According to LDA, Al2CaSe4 (space group I422) (remark: without LO-TO splitting) has a top optical phonon of 420 cm-1.
At the r2SCAN level, Cd2Sn2As2BiSb (space group C2) (-1.2% uniaxial strain along [100]) (remark: without LO-TO splitting) shows a top optical phonon of 203 cm-1.
At the PBEsol level, CoMn (space group Pmma) (+0.5% biaxial strain in the (001) plane) (remark: without LO-TO splitting) shows a top optical phonon of 313 cm-1.
According to PBEsol, AlB2-type chromium diboride (remark: without LO-TO splitting) has a top optical phonon of 949 cm-1.
At the r²SCAN+D3(BJ) level, Al2AsPSe8 (space group P1) (on the lattice of Sc2AsPSe8) (remark: without LO-TO splitting) shows a top optical phonon of 436 cm-1.
At the r2SCAN level, ZnBeGe2N4 (space group I-4) (at 4.5 GPa) (remark: without LO-TO splitting) shows a top optical phonon of 784 cm-1.
According to PET-OMat-S+D3(BJ) (machine-learned potential), PtSn3S4Se2Te2 (space group P1) (remark: without LO-TO splitting) has a top optical phonon of 285 cm-1.
According to PBEsol, PtCaGe (space group Imm2) (remark: without LO-TO splitting) has a top optical phonon of 234 cm-1.